## InGaSSe (space group R3m)
vdW-DF3-opt1 results
remark: without LO-TO splitting
top optical phonon: 298 cm⁻¹

## CaLa2Ga3 (space group P4/mmm)
MACE-MPA-0 (machine-learned potential) results
remark: without LO-TO splitting
top optical phonon: 177 cm⁻¹